DFT results

compound, system, functional, remark, result
HF/Ge(100) at a coverage of 0.8 HF per nm² (starting from the clean p(2×2) buckled-dimer surface), "recoil ejection of H from the surface, H bonded to 1 surface Ge atom and 0.14 Å lower than the highest atom, initial velocity along the outward normal, 1.28 nm² supercell, T = 0 K", RPBE on r2SCAN geometries, the same calculation in r2SCAN missed its lab check on differences between elements' cohesive energies, frozen-atom removal energy (to take neutral H far away with every atom frozen) 2.90 eV
"rearranged form of bare monoclinic HfO2(001), then modified (O replaced by 2 Cl: 2.8 per nm²)", "recoil ejection of Cl from the surface, kick along the outward normal to the Cl atom, which has 3 Cl-Hf bonds to the surface and lies 2.26 Å below the highest atom, 1.06 nm² cell at 0 K", r²SCAN, not checked against measurements, frozen-atom removal energy (to take neutral Cl far away with every atom frozen) 5.77 eV
initially bare TiN(100) with 5.6 O_N substitutions per nm², "recoil ejection of Ti from the surface, Ti kicked along the outward surface normal, bonded by 3 Ti-N and 2 Ti-O bonds, 0.27 Å beneath the topmost atom, 0.71 nm² supercell, T = 0 K", RPBE on r2SCAN geometries, not checked against measurements; the free atom's calculated spin isn't the real one's, frozen-atom removal energy (to take neutral Ti far away with every atom frozen) 7.40 eV
initially clean asymmetric-dimer Si(100)-p(2×2) with H added to a coverage of 3.4 × 10¹⁴ atoms/cm², "recoil ejection of H from the surface, hydrogen at the very top of the slab, attached through 1 H–Si bond, recoiling perpendicularly outward, 0 K, 1.18 nm² cell", RPBE on r2SCAN geometries, the same calculation in r2SCAN missed its lab check on differences between elements' cohesive energies, frozen-atom removal energy (to take neutral H far away with every atom frozen) 3.34 eV
"initially bare W(110), then modified (added Cl: 1.2 per nm²)", "recoil ejection of WCl from the surface, kick along the outward normal to the group WCl as a whole with ligands that it shared with its neighbours, which has 10 W-W and 2 Cl-W bonds to the surface and whose W lies 1.91 Å below the highest atom, 0.85 nm² cell at 0 K", PBEsol on r2SCAN geometries, the same calculation in r2SCAN missed its lab check on differences between elements' cohesive energies, frozen-atom removal energy (to take neutral WCl far away with every atom frozen) 12.08 eV
"NiAl (110) (bare starting surface, added chlorine coverage 8.7 nm⁻²)", "recoil ejection of Cl from the surface, kick along the outward normal to the Cl atom, which has 1 Cl-Ni and 2 Cl-Al bonds to the surface and is outermost, 0.92 nm² cell at 0 K", PBEsol on r2SCAN geometries, not checked against measurements, frozen-atom removal energy (to take neutral Cl far away with every atom frozen) 3.83 eV
"rearranged form of amorphous InGaZnO4 with OH, then modified (OH replaced by Cl: 6.9 per nm²)", "recoil ejection of ZnCl from the surface, kick along the outward normal to the group ZnCl as a whole with ligands that it shared with its neighbours, which has 3 Zn-O, 1 Zn-Cl and 2 Cl-Zn bonds to the surface and whose Zn lies 1.70 Å below the highest atom, 1.16 nm² cell at 0 K", r2SCAN+rVV10 on r2SCAN geometries, not checked against measurements; a learned potential made the glass, frozen-atom removal energy (to take neutral ZnCl far away with every atom frozen) 9.11 eV
"2×1 reconstructed Si0.5Ge0.5(100) surface, each dimer atom bearing one H, with O added at a density of 3.3 per square nanometre", "recoil ejection of SiO2 from the surface, outward-normal kick to the whole SiO2 group incl. shared ligands, 1 Si-Ge, 1 Si-O and 2 O-Si bonds to the surface, Si 2.69 Å below the highest atom, 1.22 nm² cell, 0 K", r²SCAN, not checked against measurements, frozen-atom removal energy (to take neutral SiO2 far away with every atom frozen) 13.30 eV
monoclinic-phase ZrO2(-111) without adsorbates, "recoil ejection of Zr from the surface, PKA: Zr with 6 Zr–O bonds to the surface, depth from topmost atom: 0.90 Å, direction: outward normal, cell: 1.33 nm², temperature: 0 K", r²SCAN, not checked against measurements; the free atom's calculated spin isn't the real one's, frozen-atom removal energy (to take neutral Zr far away with every atom frozen) 23.54 eV
fluorinated bixbyite-type In2O3(111) with a bridging F density of 3.4 nm⁻², "recoil ejection of F from the surface, F recoil perpendicular to and away from the surface, outermost site, 2 F–In surface bonds, cell area 1.78 nm², 0 K", PBEsol on r2SCAN geometries, not checked against measurements, frozen-atom removal energy (to take neutral F far away with every atom frozen) 5.03 eV
α-cristobalite SiO2(101) with 4.9 × 10¹⁴ F atoms/cm², "recoil ejection of F from the surface, outermost F atom held by 1 F-Si bond to the surface, recoil direction 50° from the outward normal with random open azimuth, 1.63 nm² cell, 0 K", r2SCAN+rVV10 on r2SCAN geometries, not checked against measurements, frozen-atom removal energy (to take neutral F far away with every atom frozen) 7.10 eV
clean Pt(111) + 1.2 Cl/nm², "recoil ejection of Cl from the surface, Cl recoil perpendicular to and away from the surface, outermost site, 3 Cl–Pt surface bonds, cell area 0.80 nm², 0 K", r2SCAN+rVV10 on r2SCAN geometries, the same calculation in r2SCAN missed its lab check on differences between elements' cohesive energies; r2SCAN probably overstates the slab's magnetism, frozen-atom removal energy (to take neutral Cl far away with every atom frozen) 3.13 eV
"initially bare α-Al2O3(0001), then modified (O replaced by 2 F: 10.2 per nm²)", "recoil ejection of AlF from the surface, kick along the outward normal to the group AlF as a whole with ligands that it shared with its neighbours, which has 1 Al-O, 3 Al-F and 1 F-Al bonds to the surface and whose Al lies 2.74 Å below the highest atom, 1.37 nm² cell at 0 K", HSE06 on r2SCAN geometries, not checked against measurements, frozen-atom removal energy (to take neutral AlF far away with every atom frozen) 14.28 eV
clean Al(111) + 7.3 Br/nm², "recoil ejection of AlBr2 from the surface, whole AlBr2 group kicked along the outward surface normal, 2 Al–Br bonds to the surface, group's Al atom 1.27 Å below the topmost atom, 0.83 nm² cell, 0 K", r²SCAN, this method missed its lab check on differences between elements' cohesive energies, frozen-atom removal energy (to take neutral AlBr2 far away with every atom frozen) 3.16 eV
clean Mo(110) + 3.6 N/nm², "recoil ejection of N from the surface, N recoil perpendicular to and away from the surface, outermost site, 3 N–Mo surface bonds, cell area 0.84 nm², 0 K", RPBE on r2SCAN geometries, the same calculation in r2SCAN missed its lab check on differences between elements' cohesive energies, frozen-atom removal energy (to take neutral N far away with every atom frozen) 6.67 eV
bare bixbyite Y2O3(111), "recoil ejection of O from the surface, kick along the outward normal to the O atom, which has 4 O-Y bonds to the surface and lies 1.36 Å below the highest atom, 1.94 nm² cell at 0 K", PBEsol on r2SCAN geometries, not checked against measurements, frozen-atom removal energy (to take neutral O far away with every atom frozen) 9.77 eV
unterminated wurtzite-phase ZnO(10-10), "recoil ejection of Zn from the surface, recoil of an Zn lying 0.34 Å below the topmost atom (3 Zn-O bonds to the surface) at 25° to the outward normal, random open azimuth, 1.34 nm² supercell at 0 K", RPBE on r2SCAN geometries, not checked against measurements, frozen-atom removal energy (to take neutral Zn far away with every atom frozen) 4.79 eV
bare rutile SnO2(110), "recoil ejection of Sn from the surface, kick along the outward normal to the Sn atom, which has 5 Sn-O bonds to the surface and lies 1.59 Å below the highest atom, 1.29 nm² cell at 0 K", r²SCAN, not checked against measurements, frozen-atom removal energy (to take neutral Sn far away with every atom frozen) 14.90 eV
"initially bare Cu(110), then modified (added S: 5.6 per nm²)", "recoil ejection of S from the surface, kick along the outward normal to the S atom, which has 5 S-Cu bonds to the surface and is outermost, 0.72 nm² cell at 0 K", r2SCAN+rVV10 on r2SCAN geometries, the same calculation in r2SCAN missed its lab check on differences between elements' cohesive energies, frozen-atom removal energy (to take neutral S far away with every atom frozen) 5.21 eV
"AlN(10-10):F,H (F on each top Al, H on each top N)", "recoil ejection of H from the surface, H bonded to 1 surface N atom and 0.64 Å lower than the highest atom, initial velocity along the outward normal, 0.93 nm² supercell, T = 0 K", r2SCAN+rVV10 on r2SCAN geometries, not checked against measurements, frozen-atom removal energy (to take neutral H far away with every atom frozen) 5.21 eV